DFT results

* hexagonal Al3Nb2Ru [P6_3/mmc]: r2SCAN meta-GGA imaginary part of the interband dielectric function at 3 eV 19, imaginary part of the interband dielectric function at 5 eV 7.9
* BaAgN [C2/m]: r²SCAN+rVV10 imaginary part of the interband dielectric function at 0.5 eV 35, imaginary part of the interband dielectric function at 0.75 eV 21, imaginary part of the interband dielectric function at 1 eV 17, imaginary part of the interband dielectric function at 1.25 eV 11, imaginary part of the interband dielectric function at 1.5 eV 8.8, imaginary part of the interband dielectric function at 2 eV 10
* monoclinic Ge3RhY3 [C2/m]: r2SCAN meta-GGA imaginary part of the interband dielectric function at 3 eV 13, imaginary part of the interband dielectric function at 5 eV 9.5
* Cu2AsO4 [I41/amd]: r²SCAN+U imaginary part of the interband dielectric function at 0.5 eV 3.3, imaginary part of the interband dielectric function at 0.75 eV 0.04, imaginary part of the interband dielectric function at 1 eV 0.00, imaginary part of the interband dielectric function at 1.25 eV 0.01, imaginary part of the interband dielectric function at 1.5 eV 0.02, imaginary part of the interband dielectric function at 2 eV 0.15
* tetragonal Ag3Ca2InSn4 [P-4m2]: r2SCAN meta-GGA imaginary part of the interband dielectric function at 3 eV 17, imaginary part of the interband dielectric function at 5 eV 4.3
* orthorhombic Al3Ba2Si [Pmm2]: r2SCAN meta-GGA imaginary part of the interband dielectric function at 3 eV 14, imaginary part of the interband dielectric function at 5 eV 7.6
* tetragonal LaNi2PSb [P4/nmm]: r2SCAN meta-GGA imaginary part of the interband dielectric function at 0.5 eV 41, imaginary part of the interband dielectric function at 0.75 eV 51, imaginary part of the interband dielectric function at 1 eV 31, imaginary part of the interband dielectric function at 1.25 eV 18, imaginary part of the interband dielectric function at 1.5 eV 18, imaginary part of the interband dielectric function at 2 eV 16
* Y4ZnPSe2 [P2/m]: r2SCAN meta-GGA imaginary part of the interband dielectric function at 3 eV 7.1, imaginary part of the interband dielectric function at 5 eV 6.2
* Sc2Rh4Ga3 [C2/m]: r2SCAN meta-GGA imaginary part of the interband dielectric function at 3 eV 14, imaginary part of the interband dielectric function at 5 eV 12
* hexagonal B4CrV [P6/mmm]: r2SCAN meta-GGA imaginary part of the interband dielectric function at 0.5 eV 62, imaginary part of the interband dielectric function at 0.75 eV 58, imaginary part of the interband dielectric function at 1 eV 46, imaginary part of the interband dielectric function at 1.25 eV 44, imaginary part of the interband dielectric function at 1.5 eV 33, imaginary part of the interband dielectric function at 2 eV 21
* rhombohedral Ir2La3 [R-3c]: r2SCAN meta-GGA imaginary part of the interband dielectric function at 0.5 eV 44, imaginary part of the interband dielectric function at 0.75 eV 30, imaginary part of the interband dielectric function at 1 eV 29, imaginary part of the interband dielectric function at 1.25 eV 22, imaginary part of the interband dielectric function at 1.5 eV 19, imaginary part of the interband dielectric function at 2 eV 13
* orthorhombic Ag4Si2Sr [Cmmm]: r2SCAN meta-GGA imaginary part of the interband dielectric function at 0.5 eV 27, imaginary part of the interband dielectric function at 0.75 eV 25, imaginary part of the interband dielectric function at 1 eV 16, imaginary part of the interband dielectric function at 1.25 eV 13, imaginary part of the interband dielectric function at 1.5 eV 12, imaginary part of the interband dielectric function at 2 eV 9.7
* tetragonal Co4Dy7Ge12In [P4/m]: r2SCAN meta-GGA imaginary part of the interband dielectric function at 0.5 eV 44, imaginary part of the interband dielectric function at 0.75 eV 28, imaginary part of the interband dielectric function at 1 eV 27, imaginary part of the interband dielectric function at 1.25 eV 23, imaginary part of the interband dielectric function at 1.5 eV 25, imaginary part of the interband dielectric function at 2 eV 21
* rhombohedral HfMgZr2 [R3m]: r2SCAN meta-GGA imaginary part of the interband dielectric function at 0.5 eV 86, imaginary part of the interband dielectric function at 0.75 eV 52, imaginary part of the interband dielectric function at 1 eV 45, imaginary part of the interband dielectric function at 1.25 eV 35, imaginary part of the interband dielectric function at 1.5 eV 26, imaginary part of the interband dielectric function at 2 eV 20
* WAl5 [R-3c]: r2SCAN meta-GGA imaginary part of the interband dielectric function at 3 eV 24, imaginary part of the interband dielectric function at 5 eV 17
* orthorhombic B3MoTi [Cmcm]: r2SCAN meta-GGA imaginary part of the interband dielectric function at 0.5 eV 56, imaginary part of the interband dielectric function at 0.75 eV 53, imaginary part of the interband dielectric function at 1 eV 41, imaginary part of the interband dielectric function at 1.25 eV 38, imaginary part of the interband dielectric function at 1.5 eV 31, imaginary part of the interband dielectric function at 2 eV 22
* rhombohedral Cl6Re [R-3]: r²SCAN+rVV10 imaginary part of the interband dielectric function at 0.5 eV 8.5, imaginary part of the interband dielectric function at 0.75 eV 0.56, imaginary part of the interband dielectric function at 1 eV 0.05, imaginary part of the interband dielectric function at 1.25 eV 3.2, imaginary part of the interband dielectric function at 1.5 eV 5.2, imaginary part of the interband dielectric function at 2 eV 9.4
* rhombohedral Ca3Ni7Sn2 [R-3m]: r2SCAN meta-GGA imaginary part of the interband dielectric function at 0.5 eV 87, imaginary part of the interband dielectric function at 0.75 eV 54, imaginary part of the interband dielectric function at 1 eV 40, imaginary part of the interband dielectric function at 1.25 eV 27, imaginary part of the interband dielectric function at 1.5 eV 22, imaginary part of the interband dielectric function at 2 eV 14
* hexagonal CuP2Sc6 [P-62m]: r2SCAN meta-GGA imaginary part of the interband dielectric function at 3 eV 9.1, imaginary part of the interband dielectric function at 5 eV 8.4
* HfCo4In [F-43m]: r2SCAN meta-GGA imaginary part of the interband dielectric function at 0.5 eV 39, imaginary part of the interband dielectric function at 0.75 eV 45, imaginary part of the interband dielectric function at 1 eV 43, imaginary part of the interband dielectric function at 1.25 eV 36, imaginary part of the interband dielectric function at 1.5 eV 39, imaginary part of the interband dielectric function at 2 eV 30
* CaAgAu2Ga2 [P-3m1]: r2SCAN meta-GGA imaginary part of the interband dielectric function at 3 eV 8.5, imaginary part of the interband dielectric function at 5 eV 5.5
* hexagonal Ni3Si2Sr [P6_3/mmc]: r2SCAN meta-GGA imaginary part of the interband dielectric function at 0.5 eV 20, imaginary part of the interband dielectric function at 0.75 eV 17, imaginary part of the interband dielectric function at 1 eV 10, imaginary part of the interband dielectric function at 1.25 eV 12, imaginary part of the interband dielectric function at 1.5 eV 12, imaginary part of the interband dielectric function at 2 eV 10
* MgCuAg2 [Fm-3m]: r2SCAN meta-GGA imaginary part of the interband dielectric function at 0.5 eV 36, imaginary part of the interband dielectric function at 0.75 eV 7.3, imaginary part of the interband dielectric function at 1 eV 2.8, imaginary part of the interband dielectric function at 1.25 eV 1.4, imaginary part of the interband dielectric function at 1.5 eV 0.80, imaginary part of the interband dielectric function at 2 eV 0.38
* tetragonal GaLa2Zn [P4/mmm]: r2SCAN meta-GGA imaginary part of the interband dielectric function at 0.5 eV 47, imaginary part of the interband dielectric function at 0.75 eV 25, imaginary part of the interband dielectric function at 1 eV 37, imaginary part of the interband dielectric function at 1.25 eV 44, imaginary part of the interband dielectric function at 1.5 eV 36, imaginary part of the interband dielectric function at 2 eV 23